Simulation summary

Ca3EuZr4O12 (space group Pm) | DFT-r2SCAN | formation enthalpy -3.6 eV/atom
HfNi5 (space group Cmmm, #65) | DFT-r2SCAN | formation enthalpy -0.3 eV/atom
Rb2PdICl3 (space group Amm2, #38) | r2SCAN+rVV10 | formation enthalpy -1.5 eV/atom
Y2CuInTe4 (space group Cmcm, #63) | r2SCAN+rVV10 | formation enthalpy -1.1 eV/atom
Mg3Ni2In7 (space group Cmmm, #65) | DFT-r2SCAN | formation enthalpy -0.1 eV/atom
MnFeGe (space group Pmmn, #59) | DFT-r2SCAN | formation enthalpy -0.2 eV/atom
Rb3Ce3TiS8 (space group R-3m, #166) | r2SCAN+rVV10 | formation enthalpy -2.0 eV/atom
C9H5ClN2OS (space group P-1) | r2SCAN+rVV10 | formation enthalpy 0.0 eV/atom
C22H26Cl2N6Pd (space group P-1, #2) | r2SCAN+rVV10 | formation enthalpy -0.1 eV/atom
Ac3Mg2TaO9 (space group P-3m1, #164) | DFT-r2SCAN | formation enthalpy -3.4 eV/atom
Ca2MgPt2Al3 (space group Cm) | DFT-r2SCAN | formation enthalpy -0.9 eV/atom
Rb2PdF4 (space group P4/mmm, #123) | DFT-r2SCAN | formation enthalpy -2.4 eV/atom
Ag4Zn2In (space group P1, #1) | DFT-r2SCAN | formation enthalpy 0.0 eV/atom
Rb2NbTe2S (space group P-1, #2) | r2SCAN+rVV10 | formation enthalpy -1.1 eV/atom
Rb2BrCl4 (space group P2_1/m, #11) | r2SCAN+rVV10 | formation enthalpy -1.4 eV/atom
K2VI5 (space group C2, #5) | r2SCAN+U+rVV10 | formation enthalpy -1.1 eV/atom